DFT results

reactant complex of the gas-phase protolysis NbH3Cp2 + HCOOH → NbH2(HCOO)Cp2 + H2, singlet | ωB97X-D3(BJ) | Nb-H bond length (bond that breaks during the reaction): 1.74 angstrom | MBO of the Nb–H bond that breaks in the reaction: 0.81 | H-O bond length (bond that breaks during the reaction): 1.00 angstrom | MBO of the H–O bond that breaks in the reaction: 0.86 | Nb-O bond distance (bond that forms during the reaction): 3.95 angstrom | MBO of the Nb–O bond that forms in the reaction: 0.00
gas-phase ligand exchange between NbH₂F₃ and SiH₄ to form NbH₃F₂ and SiH₃F | ωB97X-D3(BJ) | d(Nb–H) of the new bond in the first product: 1.71 angstrom | MBO(Nb–H) for the new bond in the first product: 0.95 | Hirshfeld charge of Nb in the first product: 0.81 e | newly formed Si–F bond distance in product 2: 1.61 angstrom | Mayer bond order of the new Si-F bond in the second product: 1.06 | Si Hirshfeld charge (product 2): 0.43 e